HISS gives an Au2BaMgZn(1 0 0) slab (space group I-4m2, No. 119) (6.5 Å thick) a DOS near EF (about ±0.2 eV) of 0.360 states/eV per atom.
r2SCAN meta-GGA gives a Ni2PdPt(11-20) slab (space group R-3m, No. 166) (8.0 Å thick) a DOS near EF (about ±0.2 eV) of 0.715 states/eV per atom, a spin polarisation in the vicinity of the Fermi level of -54.54 % and a maximum local spin moment of 1.184 μ_B.